W at the symmetric Σ9 (221)[1-10] tilt GB in Mo (bcc), 1.12 solute atoms/nm²
functional: DFT (PBEsol)
remark: the same calculation in r2SCAN missed its lab check; the solute's site lies off the boundary plane
segregation energy at the most stable site, relative to the most stable site in bulk Mo (negative = bound): 0.00 eV